A sheet of CoSeBr (C2/m) (4 layers) was studied in r2SCAN+rVV10, where its mean distance to the nearest neighbour equals 2.370 Å, its height between the outermost atoms equals 20.48 Å and its mean spacing of the layers equals 5.885 Å.
Within r2SCAN, the (110) SrCu3Ge2 surface (C2/m) (11.6 Å film) is found to have a mean distance to the nearest neighbour of 2.523 Å, a distance between the film's outermost nuclei of 10.87 Å and a shortest distance between two atoms of 2.318 Å.
the (010) ZrTa5C6 surface (Cmmm) (13.4 Å film) was studied in r2SCAN, where its mean distance to the nearest neighbour equals 2.187 Å, its distance between the film's outermost nuclei equals 11.40 Å and its shortest distance between two atoms equals 2.079 Å.
the (010) TaFeGe surface (Pnma) (3.8 Å film) was studied in PBEsol, where its mean distance to the nearest neighbour equals 2.451 Å, its distance between the film's outermost nuclei equals 2.586 Å and its shortest distance between two atoms equals 2.424 Å.
Within r2SCAN, the (100) Sc4GeS3 surface (I4/mmm) (10.5 Å film) is found to have a mean distance to the nearest neighbour of 2.570 Å, a distance between the film's outermost nuclei of 8.492 Å and a shortest distance between two atoms of 2.493 Å.
the (11-20) V4AuC2S surface (P-6m2) (4.5 Å film) was studied in r2SCAN, where its mean distance to the nearest neighbour equals 2.084 Å, its distance between the film's outermost nuclei equals 4.074 Å and its shortest distance between two atoms equals 1.939 Å.
Within r2SCAN, the (010) surface of Ru2CuAl3 (Cmmm) (6.2 Å film) is found to have a mean distance to the nearest neighbour of 2.525 Å, a distance between the film's outermost nuclei of 4.473 Å and a shortest distance between two atoms of 2.473 Å.
Within r2SCAN, the (10-10) surface of Mg3ZnAl3 (P63/m) (13.7 Å film) is found to have a mean distance to the nearest neighbour of 2.838 Å, a distance between the film's outermost nuclei of 12.67 Å and a shortest distance between two atoms of 2.773 Å.
The (11-20) surface of Ti2Ta2Ru3Cu (R3m) (8.7 Å film) was studied in r2SCAN, where its mean distance to the nearest neighbour equals 2.589 Å, its distance between the film's outermost nuclei equals 6.753 Å and its shortest distance between two atoms equals 2.471 Å.
A film, in (110) orientation, of MgPtIn (about 11 Å thick, with Cd for the outermost In) was studied in PBEsol, where its mean distance to the nearest neighbour equals 2.676 Å, its height between the outermost atoms equals 8.804 Å and its distance from a replaced site to the nearest atom of the rest of the film equals 2.715 Å.
Within r2SCAN, the (11-20) surface of wurtzite AlAs (P63mc) (10.0 Å film) is found to have a mean distance to the nearest neighbour of 2.429 Å, a distance between the film's outermost nuclei of 8.389 Å and a shortest distance between two atoms of 2.391 Å.
the (110) ordered TaW0.5Mo0.5 surface (P4/mmm) (4.5 Å film) was studied in r2SCAN, where its mean distance to the nearest neighbour equals 2.663 Å, its distance between the film's outermost nuclei equals 2.140 Å and its shortest distance between two atoms equals 2.658 Å.
the (010) ScHfGe4 surface (Amm2) (7.6 Å film) was studied in r2SCAN, where its mean distance to the nearest neighbour equals 2.615 Å, its distance between the film's outermost nuclei equals 6.481 Å and its shortest distance between two atoms equals 2.429 Å.
Within r2SCAN, the (010) surface of La2ZnSi (P21/m) (8.2 Å film) is found to have a mean distance to the nearest neighbour of 2.795 Å, a distance between the film's outermost nuclei of 6.375 Å and a shortest distance between two atoms of 2.478 Å.
The (100) surface of Nb5Au (Cmmm) (9.2 Å film) was studied in r2SCAN, where its mean distance to the nearest neighbour equals 2.776 Å, its distance between the film's outermost nuclei equals 7.064 Å and its shortest distance between two atoms equals 2.739 Å.
Within r2SCAN, the (100) Pt3Cu4 surface (I4/mmm) (4.1 Å film) is found to have a mean distance to the nearest neighbour of 2.482 Å, a distance between the film's outermost nuclei of 3.638 Å and a shortest distance between two atoms of 2.347 Å.
Within r2SCAN, the (110) MgHfNiCu surface (F-43m) (6.6 Å film) is found to have a mean distance to the nearest neighbour of 2.596 Å, a distance between the film's outermost nuclei of 4.649 Å and a shortest distance between two atoms of 2.479 Å.
the (101) Pt5PdZn4 surface (P4/mmm) (11.1 Å film) was studied in r2SCAN, where its mean distance to the nearest neighbour equals 2.599 Å, its distance between the film's outermost nuclei equals 10.52 Å and its shortest distance between two atoms equals 2.535 Å.
the (10-10) CoAuCu4Sn6 surface (P-3m1) (3.5 Å film) was studied in PBEsol, where its mean distance to the nearest neighbour equals 2.538 Å, its distance between the film's outermost nuclei equals 2.331 Å and its shortest distance between two atoms equals 2.484 Å.
the (110) TiV4Pt5 surface (P4/mmm) (5.7 Å film) was studied in r2SCAN, where its mean distance to the nearest neighbour equals 2.674 Å, its distance between the film's outermost nuclei equals 4.454 Å and its shortest distance between two atoms equals 2.615 Å.
Within r2SCAN, the (11-20) VMo2C2 surface (R-3m) (5.9 Å film) is found to have a mean distance to the nearest neighbour of 2.009 Å, a distance between the film's outermost nuclei of 4.587 Å and a shortest distance between two atoms of 1.954 Å.
Within r2SCAN, the (100) surface of NbW8 (I4/mmm) (9.5 Å film) is found to have a mean distance to the nearest neighbour of 2.651 Å, a distance between the film's outermost nuclei of 7.862 Å and a shortest distance between two atoms of 2.537 Å.
The (110) surface of Fe3Al5 (P4/mmm) (10.4 Å film) was studied in r2SCAN (remark: doubtful), where its mean distance to the nearest neighbour equals 2.458 Å, its distance between the film's outermost nuclei equals 8.881 Å and its shortest distance between two atoms equals 2.398 Å.
Within r2SCAN, the (11-20) surface of WTi2VC4 (R3m) (4.5 Å film) is found to have a mean distance to the nearest neighbour of 2.051 Å, a distance between the film's outermost nuclei of 3.171 Å and a shortest distance between two atoms of 1.983 Å.